First-principles data

crystal, space group, functional, result
C15H15BrN2O3, P-1, r²SCAN+rVV10, nearest-neighbour C–H distance 1.08 angstrom; nearest-neighbour C–O distance 1.22 angstrom; dNN(C–C) 1.35 angstrom; nearest-neighbour C–N distance 1.36 angstrom; nearest-neighbour C–Br distance 1.90 angstrom
C6H4KN3O3S, #19, r²SCAN+rVV10, nearest-neighbour C–H distance 1.08 angstrom; dNN(N–N) 1.13 angstrom; dNN(C–C) 1.39 angstrom; nearest-neighbour O–S distance 1.46 angstrom; nearest-neighbour K–O distance 2.63 angstrom
SrPdIn4, Cmcm, r²SCAN, nearest-neighbour Pd–In distance 2.67 angstrom; dNN(In–In) 2.99 angstrom; nearest-neighbour Sr–In distance 3.32 angstrom
C8H4ClN2OTl, #14, r²SCAN+rVV10, nearest-neighbour C–H distance 1.08 angstrom; nearest-neighbour C–N distance 1.16 angstrom; nearest-neighbour O–N distance 1.32 angstrom; dNN(C–C) 1.38 angstrom; nearest-neighbour C–Cl distance 1.74 angstrom; nearest-neighbour Tl–O distance 2.59 angstrom